rev-vdW-DF2 gives H2(ads) on Cl-precovered Ir(111) with an Cl areal density of 7.8 × 10^14 cm⁻² (1.03 nm² cell) (remark: the search may have missed a lower arrangement of the layer) an adsorbate net charge from Bader charge analysis of 0.12 e, a work-function difference between the surface with and without the adsorbate of 0.00 eV and a highest unscaled harmonic adsorbate frequency ω_max of 2349 1/cm. r²SCAN + one-dimensional multiphonon theory with HSE06 coupling gives P on O's site in β-Ga2O3 (C2/m) (on the O site with 3 Ga neighbours at a mean 1.91 Å, net spin 1 μB at charge +2 and 0 μB at charge +1, in a metastable form at charge +1) (remark: one charge is never the lowest (negative U); the host also self-traps holes; the repulsion is overstated; such values missed their lab check badly, and real capture can be far faster) a hole-capture cross section of the +1 charge state at room temperature, direct multiphonon process of 1.7e-20 cm².